[HSE06] monoclinic Ga₃NPSb(010) (space group Cm, no. 8), 7.5 Å thin film: ionization energy = 5.49 eV
[MACE-MPA-0 (machine-learned potential)] BiSb6As (space group R3m): shear sound speed (polycrystalline) = 1.377 km/s, Debye temperature from elastic wave velocities = 145.0 K
[TASK] hexagonal ErNiAl (space group P-62m, no. 189): net magnetization = 0.98 Bohr magnetons per atom; vs experimental value: saturation moment per atom = 2.47 μB (Fe2P type, extrapolated from fields up to 20 kOe)
[PBEsol] LiNbO3-type ZnTiO3 (space group R3c), Bi substituting for Ti, 1 in 8: substitution energy E_sub = 7.22 eV
[PBEsol+DMFT] tetragonal FePdP (space group P4/nmm, no. 129), Sb_{P} center, 1 in every 8 substituted: largest screened d-shell local moment in the paramagnetic phase = 0.573 μ_B, max. d-shell μ_inst = 1.745 μ_B
[HSE06] rhombohedral InScO₃(11-20) (space group R3m, no. 160), 6.8 Å thin film: computed smallest valence-to-conduction band gap at the same k-point = 4.025 eV
[r2SCAN+rVV10] ScFe5Ga7 (space group Cm), neutral Fe vacancy (next to 4 Fe and 6 Ga), 26-atom cell, from the pure elements (remark: doubtful: it includes the strain energy of another functional's geometry): formation energy = 1.80 eV
[vdW-DF3-opt1] hexagonal Ti₄GaGeN₂(11-20) (space group P-6m2, no. 187), 7.5 Å thin film: density of states within about 0.2 eV of the Fermi energy = 0.626 states/eV per atom
[r2SCAN] rhombohedral Y₂ScAlO₆ (space group R-3, no. 148): harmonic mean of the directional hole effective masses = 0.994 m_e
[r2SCAN+D3(BJ)] rhombohedral In₃Se₄ (space group R-3m, no. 166), sheet, 2 monolayers (remark: doubtful): cleavage energy Ecl = 0.30 J m⁻²
[MACE-MPA-0 (machine-learned potential)] monoclinic Ca₂Cu₇Al₃ (space group P2/m, no. 10), Al_{Cu} (q = 0) center (site 1 of 5), 24-atom cell, chemical potentials of the pure elements: formation energy = -0.38 eV
[HSE06] Ti5In3 (space group Cmmm), Sn substituting for In (next to 4 In and 8 Ti), 1 in 12: substitution energy E_sub = -0.21 eV
[r2SCAN] tetragonal CsLiCdTe₂(100) (space group I-4m2, no. 119), 9.2 Å thin film: computed smallest valence-to-conduction band gap at the same k-point = 2.314 eV
[HSE06] SrTl3 (space group Pm-3m), (111) surface, 14.1 Å film: computed Eg = 0.00 eV
[rMS-RPBEl] L21 FeCo₂Ge, Re_{Fe} center, 1 in every 8 substituted (remark: doubtful: it includes the strain energy of another functional's geometry): substitution energy E_sub = 1.78 eV
[r2SCAN] tetragonal Zr₂TiGa₂(101) (space group P4/mbm, no. 127), 8.3 Å thin film: density of states within about 0.2 eV of the Fermi energy = 0.653 states/eV per atom, spin polarisation near the Fermi level = 4.24 %, maximum spin magnetic moment on a single atom = 1.375 μ_B